NaLiCaZrF8 [C2]
functional: HSE06
net spin moment: 0.00 μ_B/atom

Ta2Co2AlSb [I-42d]
functional: r2SCAN+rVV10
net spin moment: 0.00 μ_B/atom

KCuS [Cmcm]
functional: r2SCAN+rVV10
net spin moment: 0.00 μ_B/atom

TaV3C [Pnma]
functional: r²SCAN
net spin moment: 0.00 μ_B/atom